Computed values

bare tungsten(110), reaction MoF6 → MoF5* + F* at a full inhibitor layer of acetylacetone (enol) (bound by Hacac → C5H7O2* + ½ H2; 2.7 per nm²), 1.48 nm² supercell | r²SCAN+rVV10 (remark: the inhibitors move aside, over an unknown barrier) | Bader charge of the reacting W atom at the transition state 0.16 e | Bader charge of the reacting Mo atom at the transition state 2.38 e | Bader charge of the reacting F atom at the transition state -0.72 e